Simulation summary

Q: What does RPBE give for Si-site Cl (ClSi) in tungsten silicide (I4/mmm, No. 139) (remark: not checked against measurements)?
A: The formation energy relative to the most stable Cl site in the extreme W-rich limit, where a native defect has zero formation energy is 0.00 eV, the formation energy relative to the most stable Cl site in the extreme Si-rich limit, where a native defect has zero formation energy is 1.98 eV and the E_f − E_f,min for Cl sites at mid-range chemical potentials is 0.00 eV.

Q: What does DFT (r2SCAN) give for Au-site Cl (ClAu) in gold dialuminide (Fm3̄m, No. 225) (remark: not checked against measurements)?
A: The formation energy relative to the most stable Cl site in the extreme Au-rich limit, where a native defect has zero formation energy is 1.38 eV, the formation energy relative to the most stable Cl site in the extreme Al-rich limit, where a native defect has zero formation energy is 0.00 eV and the E_f − E_f,min for Cl sites at mid-range chemical potentials is 0.00 eV.

Task: estimate the DFT (r2SCAN) result for substitutional Cl (Cl_Ti) in the off-centre configuration in pentatitanium trisilicide (P6₃/mcm, No. 193) (the 4d Ti site) (remark: not checked against measurements).
Answer: formation energy relative to the most stable Cl site in the extreme Ti-rich limit, where a native defect has zero formation energy 6.10 eV, formation energy relative to the most stable Cl site in the extreme Si-rich limit, where a native defect has zero formation energy 4.53 eV and E_f − E_f,min for Cl sites at mid-range chemical potentials 5.32 eV

Task: estimate the RPBE result for chlorine substituting for aluminum in PdAl (P2_13, No. 198) (remark: not checked against measurements).
Answer: formation energy relative to the most stable Cl site in the extreme Pd-rich limit, where a native defect has zero formation energy 0.00 eV, formation energy relative to the most stable Cl site in the extreme Al-rich limit, where a native defect has zero formation energy 1.33 eV and E_f − E_f,min for Cl sites at mid-range chemical potentials 0.00 eV

Task: estimate the RPBE result for interstitial Cl in Al3Sc (Pm-3m) (remark: not checked against measurements; a host atom left its site as it relaxed; may not be converged with the cell's size).
Answer: formation energy relative to the most stable Cl site in the extreme Al-rich limit, where a native defect has zero formation energy 2.48 eV, formation energy relative to the most stable Cl site in the extreme Sc-rich limit, where a native defect has zero formation energy 2.42 eV and E_f − E_f,min for Cl sites at mid-range chemical potentials 2.05 eV

Q: What does DFT-PBEsol give for interstitial Cl (Clᵢ) in ruthenium monoaluminide (Pm3̄m, No. 221) (remark: not checked against measurements; may not be converged with the cell's size)?
A: The formation energy relative to the most stable Cl site in the extreme Ru-rich limit, where a native defect has zero formation energy is 2.12 eV, the formation energy relative to the most stable Cl site in the extreme Al-rich limit, where a native defect has zero formation energy is 2.43 eV and the E_f − E_f,min for Cl sites at mid-range chemical potentials is 1.86 eV.

Q: What does DFT (r2SCAN) give for off-center Cl on the Al site in Pd2Al3 (P-3m1) (2d Wyckoff site of Al) (remark: not checked against measurements)?
A: The formation energy relative to the most stable Cl site in the extreme Pd-rich limit, where a native defect has zero formation energy is 0.51 eV, the formation energy relative to the most stable Cl site in the extreme Al-rich limit, where a native defect has zero formation energy is 2.18 eV and the E_f − E_f,min for Cl sites at mid-range chemical potentials is 1.30 eV.

Q: What does DFT-PBEsol give for Cl substituting for Al in Mo3Al8 (#12) (the 4i Al site whose nearest neighbor is Al at 2.65 Å, cell with β = 101°) (remark: not checked against measurements)?
A: The formation energy relative to the most stable Cl site in the extreme Al-rich limit, where a native defect has zero formation energy is 2.96 eV, the formation energy relative to the most stable Cl site in the extreme Mo-rich limit, where a native defect has zero formation energy is 0.66 eV and the E_f − E_f,min for Cl sites at mid-range chemical potentials is 1.29 eV.

Task: estimate the DFT (r2SCAN) result for Si-site Cl (ClSi) in trinickel silicide (Pm3̄m, No. 221) (remark: not checked against measurements).
Answer: formation energy relative to the most stable Cl site in the extreme Ni-rich limit, where a native defect has zero formation energy 0.00 eV, formation energy relative to the most stable Cl site in the extreme Si-rich limit, where a native defect has zero formation energy 0.28 eV and E_f − E_f,min for Cl sites at mid-range chemical potentials 0.00 eV

Q: What does DFT (r2SCAN) give for interstitial Cl (Clᵢ) in AlHf (Cmcm, No. 63) (remark: not checked against measurements)?
A: The formation energy relative to the most stable Cl site in the extreme Hf-rich limit, where a native defect has zero formation energy is 1.54 eV, the formation energy relative to the most stable Cl site in the extreme Al-rich limit, where a native defect has zero formation energy is 0.21 eV and the E_f − E_f,min for Cl sites at mid-range chemical potentials is 0.87 eV.

Task: estimate the DFT (r2SCAN) result for Cl on Rh's site in Rh (Fm-3m) (remark: not checked against measurements).
Answer: defect formation energy relative to the lowest-energy Cl site 0.00 eV

Q: What does RPBE give for Cu-site Cl (ClCu) in AlCu₃ (Pmmn, No. 59) (the 2b Cu site, with the a axis shorter than b) (remark: not checked against measurements)?
A: The formation energy relative to the most stable Cl site in the extreme Cu-rich limit, where a native defect has zero formation energy is 0.42 eV, the formation energy relative to the most stable Cl site in the extreme Al-rich limit, where a native defect has zero formation energy is 0.00 eV and the E_f − E_f,min for Cl sites at mid-range chemical potentials is 0.10 eV.

Q: What does DFT (r2SCAN) give for Si-site Cl (ClSi) in platinum monosilicide (Pnma, No. 62) (remark: not checked against measurements; the crystal distorts easily, so it may depend on the cell)?
A: The formation energy relative to the most stable Cl site in the extreme Pt-rich limit, where a native defect has zero formation energy is 0.00 eV, the formation energy relative to the most stable Cl site in the extreme Si-rich limit, where a native defect has zero formation energy is 0.11 eV and the E_f − E_f,min for Cl sites at mid-range chemical potentials is 0.00 eV.

Q: What does RPBE give for substitutional Cl (Cl_Zr) in the off-centre configuration in Al₃Zr₄ (P6/mmm, No. 191) (the 2e Zr site) (remark: not checked against measurements)?
A: The formation energy relative to the most stable Cl site in the extreme Zr-rich limit, where a native defect has zero formation energy is 1.63 eV, the formation energy relative to the most stable Cl site in the extreme Al-rich limit, where a native defect has zero formation energy is 0.00 eV and the E_f − E_f,min for Cl sites at mid-range chemical potentials is 0.24 eV.

Task: estimate the DFT-PBEsol result for substitutional Cl (Cl_Cu) in the off-centre configuration in copper dialuminide (I4/mcm, No. 140) (remark: not checked against measurements).
Answer: formation energy relative to the most stable Cl site in the extreme Cu-rich limit, where a native defect has zero formation energy 1.66 eV, formation energy relative to the most stable Cl site in the extreme Al-rich limit, where a native defect has zero formation energy 0.41 eV and E_f − E_f,min for Cl sites at mid-range chemical potentials 0.99 eV

Q: What does DFT-PBEsol give for interstitial Cl (Clᵢ) in dinickel silicide (Pnma, No. 62) (remark: not checked against measurements)?
A: The formation energy relative to the most stable Cl site in the extreme Ni-rich limit, where a native defect has zero formation energy is 3.67 eV, the formation energy relative to the most stable Cl site in the extreme Si-rich limit, where a native defect has zero formation energy is 2.21 eV and the E_f − E_f,min for Cl sites at mid-range chemical potentials is 2.58 eV.